Simulation summary

Calculations on substitutional osmium on the gallium site (OsGa) in gallium nitride (charge +3, spin 1, about C3v symmetry, nucleus: Ga with 4 N at 1.94 to 1.96 Å, 4.55 Å from the atom with the most spin, mean of 3 alike) with HSE06 hybrid DFT (remark: the sign means little, as η is near 1) yield a C_Q(⁶⁹Ga) of -6.22 MHz and a nuclear quadrupole coupling asymmetry η of 0.98.